[r2SCAN+rVV10] NiSi(010) (clean surface, Pnma indexing, b = shortest axis), Ga atom (in Cl2Ga; bonded to 2 Cl, and to 2 Si of the surface) of reacted GaCl3 (split into Cl2Ga (on Ni and Si) and Cl (on Si)), areal coverage of 0.89 per square nanometer (remark: the thin slab distorts; the surface is metastable, as it has a lower form; other products may be lower): shortest Ga–Cl bond length = 2.15 Å, longest Ga–Cl bond length = 2.36 Å, minimum Ga–Si bond distance to the substrate = 2.45 Å, d_max(Ga–Si_surf) = 2.48 Å, height along the surface normal, measured from the adsorbate-free slab's topmost heavy atom = 1.9 Å
[r2SCAN+rVV10] bare NiAl (110) substrate, Ga atom (bonded to 3 Cl, and to Ni of the surface) of intact adsorbed GaCl3, areal coverage of 1.08 per square nanometer (remark: at best metastable, as a reacted form is lower): shortest Ga–Cl bond length = 2.14 Å, longest Ga–Cl bond length = 2.40 Å, bond length between adsorbate Ga and surface Ni = 2.28 Å, height along the surface normal, measured from the adsorbate-free slab's topmost heavy atom = 2.1 Å